Simulation summary

According to r²SCAN, a vacancy of W next to interstitial H in 2H-WSe2 in P63/mmc (2H polytype, at the measured lattice, charge -1) (remark: such values missed their lab check, which had only other elements; the ground state's spin is unsure) has an initial-state W 4f binding-energy shift from the perfect crystal (mean over 2 atoms 4.2 Å from the defect's centre) of -0.12 eV, an initial-state Se 3d binding-energy shift from the perfect crystal (one atom 4.6 Å from the defect's centre) of -0.28 eV, an initial-state W 4f binding-energy shift from the perfect crystal (one atom 4.8 Å from the defect's centre) of -0.24 eV and an initial-state W 4f binding-energy shift from the perfect crystal (one atom 5.7 Å from the defect's centre) of -0.29 eV.